First-principles data

Calculations on the band of the Mo-Cl stretch of Cl bonded to Mo (mixed with the skeletal bend at Mo bonded to Cl, two O and S; one mode per cell) at the reacting site after the step S-H* + MoO2Cl2 → S-MoO2Cl* + HCl on H<sub>2</sub>S/zb-ZnS(110) (one molecule per top-layer Zn, 1/3 dissociated into SH and H) (lateral cell size 1.2 nm²) with r2SCAN+rVV10 (remark: the product may have lower forms) yield a harmonic wavenumber of 424 cm^-1 and a harmonic frequency with H replaced by D of 425 cm^-1.